First-principles data

At the DFT (r2SCAN) level, niobium phosphide (NbP) (P-6m2) shows a N(E) within ~0.2 eV of E_F of 0.207 states/eV per atom and a Fermi-surface average of v_F of 3.459 10⁵ m/s. According to DFT (LDA), SnMoS4 (Cm) has a N(E) within ~0.2 eV of E_F of 0.325 states/eV per atom. According to DFT (PBE), the (110) surface of tungsten digermanide (WGe2) (I4/mmm) (9.4-Å-thick slab) has a N(E) within ~0.2 eV of E_F of 0.640 states/eV per atom. At the DFT (PBE) level, the (010) surface of Hf1 Si4 Ti1 (Amm2) (7.2-Å-thick slab) shows a N(E) within ~0.2 eV of E_F of 0.716 states/eV per atom. At the DFT (PBE) level, the (100) surface of Ge1 Zn3 (I4/mmm) (8.1-Å-thick slab) (remark: doubtful) shows a N(E) within ~0.2 eV of E_F of 0.370 states/eV per atom. At the DFT (r2SCAN) level, the (0001) surface of alpha-titanium (P63/mmc) (6.9-Å-thick slab) shows a N(E) within ~0.2 eV of E_F of 2.082 states/eV per atom. According to DFT (PBE), the (100) surface of D022 titanium trialuminide (3.8-Å-thick slab) has a N(E) within ~0.2 eV of E_F of 1.061 states/eV per atom. According to MS2, 2H-tantalum disulfide has a N(E) within ~0.2 eV of E_F of 0.738 states/eV per atom.